First-principles data

- zinc-blende GaP [F-43m], Si on P's site, charge -1, no free-carrier scattering, 1e20 defects/cm³, 300 K, relaxation-time approximation: PBEsol (partly with r2SCAN force constants) + T-matrix and Boltzmann transport (remark: the same calculation in r2SCAN missed its lab check on dopants that give free carriers; the defect's scattering is probably a little low) upper cutoff frequency for 50% of the cumulative phonon thermal conductivity 1.9 THz, phonon MFP Λ at κ_cum/κL = 50% 720 nm